| Formula | Case | Method | Remark | Result |
|---|---|---|---|---|
| diffusion of subsurface F toward the Si-terminated tetragonal MoSi2(112) surface | adsorbed fluorine at 9.7 atoms per nm² (8 per cell), only the most loosely bound atom below the surface, moving from its most favorable site between 2.15 and 4.3 Å deep to the most favorable one at most 2.15 Å deep | BEEF-vdW + harmonic transition-state theory on rescaled rev-vdW-DF2 geometries and vibrations | not checked against measurements; a whole plane shifted sideways, so it may depend on the slab's size; a lower route may have been missed | log10 k (k in s⁻¹) at 200 °C 7.2; log10 k (k in s⁻¹) at 300 °C 8.2; log10 k (k in s⁻¹) at 400 °C 8.9 |
| amorphous-phase As2Se3 | reaction Se-Se + HCl → Se-Cl + H-Se of one molecule with one Se-Se bond, one 2.36 Å target bond screened for a low TS, attacked Se coordinated by 1 Se and 1 As, leaving Se coordinated by 1 Se and 1 As at 99° to the bond | transition-state theory on r2SCAN+rVV10 | not checked against measurements; a learned potential made the glass; other bonds change too; may be several orders of magnitude too high; the highest of 2 saddles; rough, as the saddle's unstable mode wasn't resolved; a higher saddle may lie on the way; no tunnelling or back reaction | intrinsic rate constant at 25 °C with the molecule in place at the bond (log10 of the value in s⁻¹) 0.3; log10 of the rate in s⁻¹, normalized per bond, at the equilibrium gas loading for 1 bar and 25 °C -10.9 |
| N out-diffusion at Si-terminated IrSi(011) | b<a<c axes, the most weakly bound of 4 adsorbed N atoms per cell (5.1 atoms/nm²), the others staying on the surface, from the minimum-energy site in the 2.15–4.3 Å depth range to the minimum-energy site in the 0–2.15 Å depth range | RPBE + harmonic transition-state theory on rescaled rev-vdW-DF2 geometries and vibrations | not checked against measurements; the layer reconstructs the surface, and other reconstructions may be lower; a whole plane shifted sideways, so it may depend on the slab's size | log10 k (k in s⁻¹) at 200 °C -6.2; log10 k (k in s⁻¹) at 300 °C -2.8; log10 k (k in s⁻¹) at 400 °C -0.4 |
| outward diffusion of H at the Al-terminated NiAl(100) surface | the most weakly bound atom of an adsorbed layer of 10.6 H atoms/nm² (7 per cell), with the others left on the surface, from its most stable site 2.15 to 4.3 Å deep to that up to 2.15 Å deep, no tunneling | RPBE + harmonic transition-state theory on rescaled rev-vdW-DF2 geometries and vibrations | not checked against measurements | log10 k (k in s⁻¹) at 200 °C 7.4; log10 k (k in s⁻¹) at 300 °C 8.4; log10 k (k in s⁻¹) at 400 °C 9.1 |